Computed values

| Crystal | Symmetry | Case | Theory | Remark | Result |
|---|---|---|---|---|---|
| gaseous CoCl2 | - | 10 Pa in 100 Pa N2 | unimolecular rate theory on CCSD(T)//PBE0-D3(BJ) | the same calculation in ωB97M-V missed its lab check on main-group rates; faster routes may be missing; a large T1 diagnostic | common logarithm of the upper bound to the total one-step unimolecular thermal decomposition rate in s⁻¹ at 100 °C -51.0; common logarithm of the upper bound to the total one-step unimolecular thermal decomposition rate in s⁻¹ at 200 °C -36.7; common logarithm of the upper bound to the total one-step unimolecular thermal decomposition rate in s⁻¹ at 300 °C -27.6; common logarithm of the upper bound to the total one-step unimolecular thermal decomposition rate in s⁻¹ at 400 °C -21.9 |
| ZrO2:Mg (Pca2₁, 6.25% cation-site substitution, 3.12% of O sites vacant for charge balance) | - | (111) growth plane, 0% biaxial strain, disorder represented by a single quasi-random Zr30Mg2O62 supercell | r2SCAN | not checked against measurements | a-axis length 5.250 angstrom; unit-cell parameter b 5.057 angstrom; lattice parameter c 5.115 angstrom |
| planar-constrained hexagonal h-GaN with 16.7% of the cations replaced by Zn and 16.7% by Ti | - | fully relaxed, single Ga32Zn8Ti8N48 SQS | r²SCAN+rVV10 | not checked against measurements | a-axis length 3.345 angstrom; lattice parameter c 4.608 angstrom |
| monoclinic HfO2 | P21/c | W on Hf's site next to interstitial H, charge -1, C1 symmetry, local vibrational mode: the 2nd highest of 2, a bend or wag of H across its bond to W | PBEsol at r²SCAN's lattice | - | harmonic vibrational frequency 1178 cm^-1 |
| a regular Si-Si bond with added H near the interface of SiO2 on Si(001) (model 2) | - | 1.9 Å into the Si from interface 1 | HSE06 | one site in one model; the passivant doesn't stay bonded at the defect; the defect moves or rebonds away from this site; includes a wider rearrangement of the stack; not checked against measurements | binding energy of H relative to a free H atom (positive if bound), charge state 0 before and after binding 1.45 eV |
| gaseous IrH(PF3) | - | name: hydrido(trifluorophosphine)iridium | ωB97M-V//ωB97X-D3(BJ) | - | Ir 5d weight in the excess-electron MO of the relaxed anion 48 %; Ir 6s weight in the excess-electron MO of the relaxed anion 47 %; RMS radius of the excess-electron orbital in the relaxed anion 1.6 angstrom |
| a-InGaZnO4 at a low density of 5.24 g/cm³ | - | O atom (bonded to 1 Ga and 2 Zn; 3.02 Å from the defect) at an O vacancy (charge +2; the missing O was bonded to 2 Ga and 1 Zn; nearest metals Ga at 2.3 Å, Ga at 2.8 Å, Zn at 3.4 Å and In at 4.0 Å) | LAK on r²SCAN geometries | such values missed their lab check; a learned potential made the glass | nuclear quadrupole coupling constant C_Q of ¹⁷O 4.44 MHz |
| β-Si3N4(0001) with 6.0 OH/nm² and 6.0 NH/nm² | - | reaction O-H* + HfCl4 → O-HfCl3* + HCl, 1.50 nm² supercell, gas pressure 10 Pa | transition-state theory on rev-vdW-DF2//r²SCAN+rVV10 | this method missed its lab check on sticking probabilities; a lower path may exist; the slab has a lower form | log10 of the backward rate constant (s⁻¹) at 250 °C 8.6; decadic logarithm of the reaction probability per incident molecule at 250 °C -8.4 |
| 4H-SiC(0001)/Al2O3 interface structure | - | C dangling bond (backed by three Si) (charge 0; spin moment 1 μB; 1.1 Å into the 4H-SiC from the interface at the C face (000-1) of 4H-SiC; nearest its centre are C at 0.0 Å, Si at 1.8 Å and Si at 1.8 Å) in a stack | PBEsol on HSE06 geometries | atoms' shifts narrowly missed their lab check; one small model of the interface | defect-induced C 1s XPS binding energy shift in the initial-state approximation, averaged over 4 atoms located 3.1 Å from the center of the defect -0.01 eV; defect-induced initial-state Al 2p CLS of a single atom at 3.1 Å from the centre of the defect -0.07 eV; defect-induced O 1s XPS binding energy shift in the initial-state approximation, averaged over 2 atoms located 3.2 Å from the center of the defect -0.04 eV; defect-induced initial-state Si 2p CLS of a single atom at 3.4 Å from the centre of the defect 0.01 eV |
| Si(111), with one CH3 on each top Si atom | - | recoil ejection of H from the surface, H knocked outward at 0° to the surface normal, no atom higher, 1 H-C bond to the substrate, 1.15 nm² supercell at 0 K | PBEsol on r²SCAN geometries | the same calculation in r2SCAN missed its lab check on differences between elements' cohesive energies | neutral H removal energy at frozen geometry 4.82 eV |
| gaseous GaI2 | - | name: gallium diiodide | ωB97X-D3(BJ) | - | Hirshfeld charge of the gallium atom 0.28 e; charge on each iodine atom by Hirshfeld partitioning -0.14 e; Hirshfeld spin density on Ga 0.58; per-atom I Hirshfeld spin population 0.21 |
| ordered Sc0.125Al0.875N | Cm | Be replacing Al, ordered-alloy cell, site 2a, N coordination number 4, mean interatomic distance to these N atoms 1.91 Å | DD-RSH-CAM | this method missed its lab check | lower limit of the stable charge states -1 e |